Simulation summary

At the hybrid DFT (HSE06) level, B on Ga's site next to Zn on Ga's site in wurtzite GaN (P63mc) (charge 0, spin 1/2, about C1 symmetry, nucleus: Ga with 4 N at 1.92 to 1.94 Å, 1.94 Å from the atom with the most spin) (remark: the isotropic part lacks core polarization) shows an isotropic ⁶⁹Ga hyperfine coupling a of -95.0 MHz and an axial ⁶⁹Ga hyperfine coupling b (A∥ = a + 2b) of 3.20 MHz.